DFT (r2SCAN) predicts that HfAl₅ (Cmmm) (+2% uniaxial strain along [001]) has an electronic density of states near the Fermi level (within about 0.2 eV) of 0.530 states/eV per atom, an E_strained − E_unstrained of 1.840 meV per atom and a σ (uniaxial, tension positive) of 2.037 GPa.
DFT (r2SCAN) predicts that AgCu₂Al₄ (I4/mmm) (on the lattice of RhCu2Al4) has an electronic density of states near the Fermi level (within about 0.2 eV) of 0.247 states/eV per atom.
DFT (PBEsol) predicts that PdSiTe (F4̄3m) has an electronic density of states near the Fermi level (within about 0.2 eV) of 0.225 states/eV per atom, a mean magnitude of the group velocity on the Fermi surface of 4.770 10⁵ m/s, a Hill shear modulus of 14.85 GPa, a VRH Young's modulus of 42.50 GPa, a C11 of 137.4 GPa and a C12 of 84.81 GPa.
TM predicts that Bi₂O₂Te (I4/mmm) has an electronic density of states near the Fermi level (within about 0.2 eV) of 0.043 states/eV per atom.
hybrid DFT (HSE06) gives AuCu2Zn (I-4m2) an electronic density of states near the Fermi level (within about 0.2 eV) of 0.231 states/eV per atom and a mean magnitude of the group velocity on the Fermi surface of 14.16 10⁵ m/s.
DFT (LDA) gives AuYTe₂ (R3m) an electronic density of states near the Fermi level (within about 0.2 eV) of 0.620 states/eV per atom and a mean magnitude of the group velocity on the Fermi surface of 2.108 10⁵ m/s.
rev-vdW-DF2 gives Hf₃C₂N (P3̄m1) an electronic density of states near the Fermi level (within about 0.2 eV) of 0.157 states/eV per atom.
hybrid DFT (HSE06) predicts that MnIn (P6/mmm) (-2% uniaxial strain along [11-20]) has an electronic density of states near the Fermi level (within about 0.2 eV) of 0.441 states/eV per atom, a degree of spin polarisation around EF of -26.06 %, a maximum site-projected spin moment of 4.241 μB, an E_strained − E_unstrained of 2.489 meV per atom and a σ (uniaxial, tension positive) of -1.895 GPa.